First-principles data

When LaAuIn6 in P4/mmm is calculated with r²SCAN, the colour CIELAB (L*) is 84, the colour CIELAB (a*) is 0.00, the colour CIELAB (b*) is -2 and the colour CIELAB (C*) is 2.
When tetragonal Sr5Pt2Ag in I4/mcm, No. 140 is calculated with r²SCAN, the colour CIELAB (L*) is 78, the colour CIELAB (a*) is -4, the colour CIELAB (b*) is 14 and the colour CIELAB (C*) is 14.
When Nb2IrZn in Pmmm is calculated with r²SCAN, the colour CIELAB (L*) is 79, the colour CIELAB (a*) is 0.00, the colour CIELAB (b*) is 2 and the colour CIELAB (C*) is 2.
When orthorhombic Ba3Zn4Sn4 in Immm, No. 71 is calculated with r²SCAN, the colour CIELAB (L*) is 79, the colour CIELAB (a*) is -3, the colour CIELAB (b*) is 4 and the colour CIELAB (C*) is 5.